At the PBEsol on HSE06 geometries level, the Nb–Si complex (Nb_Zr–Si_Zr) in monoclinic ZrO2 (space group P2_1/c) (charge 0, spin 1/2, about C1 symmetry, nucleus: Zr with 7 O at 2.03 to 2.36 Å, 3.5 Å from the atom with the most spin) (remark: hardly checked against measurements for such a metal; the isotropic part is numerically unsure by about 3 MHz; the isotropic part lacks core polarization) shows a ⁹¹Zr Fermi contact term A_iso of -6.70 MHz.